Simulation summary

[PET-OMat-S (machine-learned potential)] BiNiLa [F-43m, cubic]: shear modulus (Hill average) = 37.28 GPa, Young's modulus (Hill average) = 94.21 GPa, elastic constant C11 = 151.2 GPa, elastic constant C12 = 24.03 GPa, elastic constant C44 = 25.67 GPa, Poisson's ratio (Hill average) = 0.264
[SevenNet-0 (machine-learned potential)] Ru3FeBe4Si4 [Imm2, orthorhombic]: shear modulus (Hill average) = 58.17 GPa, Young's modulus (Hill average) = 157.2 GPa, highest zone-centre vibration of the computed cell = 427.8 cm⁻¹, energy of mixing from BeRuSi and BeFeSi in the I4mm structure = 36.22 meV/atom, Poisson's ratio (Hill average) = 0.352, longitudinal speed of sound in a polycrystal = 6.351 km/s
[r²SCAN] SbScO3 [R3m, rhombohedral]: shear modulus (Hill average) = 36.60 GPa, Young's modulus (Hill average) = 96.46 GPa, elastic constant C11 = 186.6 GPa, elastic constant C12 = 95.75 GPa, elastic constant C13 = 44.47 GPa, elastic constant C33 = 106.1 GPa
[SevenNet-0 (machine-learned potential)] Ti2Hf3Sc3N8 [R-3m, rhombohedral]: shear modulus (Hill average) = 109.6 GPa, Young's modulus (Hill average) = 287.2 GPa, elastic constant C11 = 396.0 GPa, elastic constant C12 = 175.5 GPa, elastic constant C13 = 192.4 GPa, elastic constant C33 = 364.7 GPa
[PET-OMat-S (machine-learned potential)] Bi2Au2NaK3 [Pm, monoclinic]: shear modulus (Hill average) = 6.90 GPa, Young's modulus (Hill average) = 18.16 GPa, Poisson's ratio (Hill average) = 0.317
[HSE06] Mg2Ge2SbAs2P [C2]: shear modulus (Hill average) = 28.42 GPa, Young's modulus (Hill average) = 73.43 GPa, energy of mixing from MgGeSbAs and MgGeAsP in the I212121 structure = 0.868 meV/atom, Poisson's ratio (Hill average) = 0.292, longitudinal speed of sound in a polycrystal = 4.879 km/s, transverse speed of sound in a polycrystal = 2.646 km/s
[PET-MAD-S 1.6 (machine-learned potential)] SrMgAg2Zn2 [P-3m1]: shear modulus (Hill average) = 23.25 GPa, Young's modulus (Hill average) = 60.28 GPa, elastic constant C11 = 97.52 GPa, elastic constant C12 = 45.35 GPa, elastic constant C13 = 26.27 GPa, elastic constant C33 = 67.22 GPa
[MACE-MPA-0 (machine-learned potential)] Ta4NbPt [Amm2]: shear modulus (Hill average) = 65.66 GPa, Young's modulus (Hill average) = 179.4 GPa, highest zone-centre vibration of the computed cell = 203.1 cm⁻¹, Poisson's ratio (Hill average) = 0.366, longitudinal speed of sound in a polycrystal = 4.445 km/s, transverse speed of sound in a polycrystal = 2.042 km/s
[SevenNet-0 (machine-learned potential)] Pd12Hf2TiSc [I4/mmm, tetragonal]: shear modulus (Hill average) = 43.74 GPa, Young's modulus (Hill average) = 120.3 GPa, highest zone-centre vibration of the computed cell = 186.3 cm⁻¹, energy of mixing from ScHfPd6 and TiHfPd6 in the P4/mmm structure = 4.989 meV/atom, Poisson's ratio (Hill average) = 0.375, longitudinal speed of sound in a polycrystal = 4.408 km/s
[SevenNet-l3i5 (machine-learned potential)] Pt4Cu3 [I4/mmm]: shear modulus (Hill average) = 62.43 GPa, Young's modulus (Hill average) = 170.9 GPa, elastic constant C11 = 326.9 GPa, elastic constant C12 = 156.4 GPa, elastic constant C13 = 197.9 GPa, elastic constant C33 = 222.6 GPa
[PET-MAD-S 1.6 (machine-learned potential)] Cu2AgMg [I4/mmm, tetragonal]: shear modulus (Hill average) = 44.23 GPa, Young's modulus (Hill average) = 114.3 GPa, elastic constant C11 = 124.1 GPa, elastic constant C12 = 71.53 GPa, elastic constant C13 = 78.25 GPa, elastic constant C33 = 120.8 GPa
[PET-OMAD-S (machine-learned potential)] Al2PtBa [Cmcm, orthorhombic]: shear modulus (Hill average) = 25.50 GPa, Young's modulus (Hill average) = 66.84 GPa, Poisson's ratio (Hill average) = 0.310, longitudinal speed of sound in a polycrystal = 3.707 km/s, transverse speed of sound in a polycrystal = 1.944 km/s, elastic Debye temperature = 225.1 K